formula & space group & system & functional & remark & result \\
\hline
iridium(311) surface & - & 6.9 Å thick & r²SCAN+SOC & - & mean density of states in a window of roughly ±0.2 eV centred on EF 1.189 states/eV per atom \\
Hf2CuGe(010) surface & P2_1/m, #11 & 5.6 Å thick & SCAN+rVV10 & - & computed band gap Eg 0.00 eV \\
Ti3Ni4 & R-3, #148 & Bi atom occupying a Ti lattice site (Bi_Ti), 1 in every 12 substituted & BEEF-vdW & doubtful: it includes the strain energy of another functional's geometry & energy of substitution 1.45 eV \\
Ta3MoS6Se2 & Imm2 & Bi substituting for Ta (next to 4 S and 2 Se), 1 in 6 & r2SCAN & doubtful: the cells may differ in a second way, such as a distortion that only some of them made, so their differences needn't come from the stated change & mean density of states in a window of roughly ±0.4 eV centred on EF 0.451 states/eV per atom \\
V2MnPd8(100) surface & C2/m, #12 & 13.2 Å thick & r²SCAN+rVV10 & - & mean density of states in a window of roughly ±0.2 eV centred on EF 0.704 states/eV per atom; spin polarisation of the electronic states near the Fermi level 43.62 %; largest local spin magnetic moment μ_spin 4.334 μ_B \\
Al6P2As3Sb & Pm & neutral Sb-on-P antisite (site 1 of 2), 72-atom cell, from the pure elements & HSE06 & - & defect formation enthalpy ΔHf 1.05 eV \\
BaAuZn2Ga & Fmm2, #42 & - & r2SCAN & - & mean atomic volume 22.2 Å^3/atom \\
Ba6PdN & R-3, #148 & As atom occupying a N lattice site (As_N), 1 in every 4 substituted & r²SCAN+SOC & - & mean density of states in a window of roughly ±0.4 eV centred on EF 0.955 states/eV per atom \\